First-principles data

DFT (r2SCAN) predicts that the (10-10) face of NiRh2 (P-3m1) (9.1 Å film) (remark: doubtful) has a workfunction of 4.78 eV.
hybrid DFT (HSE06) gives the (100) surface of SrScAgTe3 (P21/m) (16.2 Å film) a theoretical minimum vertical band gap of 1.326 eV.
vdW-DF-cx gives the point defect Sn_Bi in a sheet of In2Bi2Sb2Te9 (1 in 4) (remark: doubtful: it includes the strain energy of another functional's geometry) a substitution energy of 0.07 eV.
hybrid DFT (HSE06) gives the point defect C_i^0 in Zr4ScSe8 (R-3m) (26-atom cell, from the pure elements) (remark: doubtful: it includes the strain energy of another functional's geometry) a defect formation energy of 2.15 eV.
PET-OMat-S (machine-learned potential) predicts that the (110) surface of Y5PtTe4 (I4/mmm) (8.9 Å film) has a surface energy σ of 0.43 J m⁻².
hybrid DFT (HSE06) predicts that TlPd2Se3 (P-3m1) has a theoretical max. energy gap near EF of 0.596 eV and a theoretical E_gap (HOMO-LUMO) of 0.596 eV.
WC gives the point defect Va_Si^0 (4-fold site) in AlYSi2 (P-3m1) (32-atom cell) a density of states within about 0.4 eV of the Fermi energy of 0.337 states/eV per atom.
SevenNet-0 (machine-learned potential) gives Ga2TiZr2 (P4/mbm) an E_f of -0.52 eV per atom.
SevenNet-l3i5 (machine-learned potential) gives AgPdMgSr (R3m) a volume per atom of 25.3 Å³ per atom.
PET-OMAD-S+D3(BJ) (machine-learned potential) gives CsKAu2 (P4/mmm) an excess enthalpy over a mechanical mixture of Pm-3m CsAu and Pm-3m KAu of 20.30 meV atom⁻¹.
DFT (PBEsol) predicts that Al10Ag5Cd (Cm) (far pair) has a density of states within about 0.4 eV of the Fermi energy of 0.337 states/eV per atom.
optPBE-vdW gives the point defect N_i^0 in Ga5MoHf2 (I4/mmm) (32-atom cell) a density of states within about 0.4 eV of the Fermi energy of 0.474 states/eV per atom.
DFT (r2SCAN) predicts that a neutral Co-on-Ge antisite in Fe12CoGe3 (Pm-3m) (32-atom cell, from the pure elements) (remark: doubtful: it includes the strain energy of another functional's geometry) has a defect formation energy of -0.79 eV.
PET-OMat-S (machine-learned potential) predicts that CdPbS2 (C2/m) has an E_f of -0.51 eV per atom.
DFT (PBEsol) predicts that the (110) face of Pd4MoW (P4/mmm) (7.7 Å film) has a workfunction of 4.76 eV.
HSE12 predicts that the (110) face of In4Hf3 (P4/mbm) (14.3 Å film) has a density of states within about 0.2 eV of the Fermi energy of 0.393 states/eV per atom.
WC gives BaAl2S2Se2 (Cccm) a volume per atom of 26.6 Å³ per atom.
hybrid DFT (HSE06) gives LiSbO2 (P4/nmm) a theoretical electronic band gap of 1.73 eV.
DFT (r2SCAN) predicts that NiPt3Fe4 (P4/mmm) has a unit cell dimension a of 2.703 Å and a c-axis length of 14.56 Å.
DFT (r2SCAN) gives Ca4FeMn2C5 (C2/m) a density of states within about 0.4 eV of the Fermi energy of 0.409 states/eV per atom, a spin polarization near the Fermi level of -58.83 % and a largest local spin magnetic moment μ_spin of 3.087 μB.
hybrid DFT (HSE06) predicts that SrMgAlSi3 (P3m1) (remark: doubtful: it includes the strain energy of another functional's geometry) has an excess enthalpy over a mechanical mixture of P6/mmm SrMgSi4 and P6/mmm SrMgAl4 of -52.10 meV atom⁻¹.
rev-vdW-DF2 predicts that the point defect Va_Ge^0 (next to 2 Ge, 2 Ir and 4 Ni) in NiIrGe2 (Pmc2_1) (32-atom cell, from the pure elements) (remark: doubtful: it includes the strain energy of another functional's geometry) has a defect formation energy of 2.64 eV.
PET-OMAD-S (machine-learned potential) gives Pt3SrSi2 (P6/mmm) a bulk elastic modulus of 145 GPa.
DFT (r2SCAN) predicts that the point defect B_N (next to 5 Sc and 1 Ti) in TiSc2N3 (I4/mmm) (1 in 15) has a density of states within about 0.4 eV of the Fermi energy of 0.172 states/eV per atom.
hybrid DFT (HSE06) predicts that AlCr (Fd-3m) has a theoretical max. energy gap near EF of 0.229 eV, a theoretical E_gap (HOMO-LUMO) of 0.229 eV and a largest local spin magnetic moment μ_spin of 3.345 μB.
r²SCAN+D3(BJ) gives a 2D slab of In6TeS3Se2 (Cm) (1 layer) an electron effective mass m* of 0.23 m0.
hybrid DFT (HSE06) predicts that the (110) surface of Fe2Ni3Cu (P4/mmm) (3.5 Å film) (remark: doubtful) has a workfunction of 4.33 eV.
r²SCAN+rVV10 gives a 2D slab of Sb2STe2 (Pm) (2 layers) (remark: doubtful) an EA of 4.77 eV.
DFT (r2SCAN) gives a 2D slab of SnI2 (C2/m) (1 layer) an EA of 3.64 eV.
DFT (PBEsol) predicts that AlCu3 (Pmmn) has a density of states within about 0.4 eV of the Fermi energy of 0.290 states/eV per atom.
hybrid DFT (HSE06) gives the point defect N_i^0 in Mn6CN2 (P-31m) (27-atom cell) a density of states within about 0.4 eV of the Fermi energy of 0.341 states/eV per atom, a spin polarization near the Fermi level of -14.55 %, a net spin magnetisation per cell of 52.05 μB and a largest local spin magnetic moment μ_spin of 2.974 μB.
r²SCAN+SOC predicts that the point defect Au_Ag in Al3AgTi2 (C2/m) (1 in 6) has a density of states within about 0.4 eV of the Fermi energy of 0.477 states/eV per atom.